| Formula | Symmetry | Method | Result |
|---|---|---|---|
| Cd2SiGeO6 | R3 | MACE-MPA-0 (machine-learned potential) | G_Hill 54.60 GPa; Young's modulus (Voigt–Reuss–Hill average) 146.3 GPa; highest Gamma-point phonon wavenumber of the calculated cell 698.8 cm^-1; enthalpy of mixing ΔH_mix from the R-3 end members CdSiO3 and CdGeO3 6.184 meV per atom; Poisson's ratio ν_H in the Hill approximation 0.340; longitudinal wave speed c_L in a polycrystal 6.016 km s⁻¹ |
| NiCoAs | Pnma | MACE-MPA-0 (machine-learned potential) | G_Hill 34.80 GPa; Young's modulus (Voigt–Reuss–Hill average) 98.11 GPa; Poisson's ratio ν_H in the Hill approximation 0.410; longitudinal wave speed c_L in a polycrystal 5.133 km s⁻¹; transverse elastic wave velocity in the polycrystal 2.007 km s⁻¹; Debye temperature Θ_D from the average sound velocity 293.1 K |